InAlGaAs3 (space group No. 20) / r2SCAN meta-GGA (remark: doubtful: it includes the strain energy of another functional's geometry) / ΔHf -0.48 eV atom⁻¹
SrAlSi (space group No. 187), (11-20) slab, slab thickness = 6.4 Å / r2SCAN meta-GGA / surface formation energy 0.99 J/m^2
CaF2-type CoSi2 / DFT (PBE) / ΔHf -0.47 eV atom⁻¹ [measured: formation enthalpy -102.9 kJ/mol]
antiperovskite Fe3ZnC / DFT (PBEsol) / net magnetic moment μ 0.83 μB per atom
WMoS2Se2 (space group No. 156), Bi on the S site (Bi_S) (next to 3 W), +1.5% (0001) epitaxial strain, dopant fraction 1/8 / r2SCAN meta-GGA (remark: doubtful) / M_tot per cell 0.933 Bohr magnetons
CsCl-type TiRu, (110) slab, slab thickness = 10.9 Å / r2SCAN meta-GGA / calculated band gap 0.00 eV [measured: bulk TiRu (B2, Pm-3m): band gap 0 eV (a metal, no gap)]
Sr3CaPb2Ti2O12 (space group No. 81) / DFT (PBE) (remark: doubtful) / direction-averaged hole mass mh (harmonic mean) 3.048 mₑ
Mo4Te3S5 (space group P1), neutral S vacancy (site 5 of 5), 24-atom cell, from the pure elements / r2SCAN+D3(BJ) / energy of formation 3.45 eV
SnSi2Ge3 (space group No. 44) / PET-OMAD-S (machine-learned potential) / bulk modulus K 66 GPa
ordered AgCl0.6Br0.4 (space group No. 71), (100) slab, slab thickness = 7.8 Å / SevenNet-0 (machine-learned potential) / surface formation energy 0.21 J/m^2
MoSSe (space group No. 156), free-standing 2D crystal, 4-layer-thick film / rev-vdW-DF2 (remark: doubtful) / conduction band minimum below the vacuum level 5.98 eV
SnSi9 (space group R3m), As substituting for Sn, 1 in 4 / r2SCAN+rVV10 / substitutional energy -0.24 eV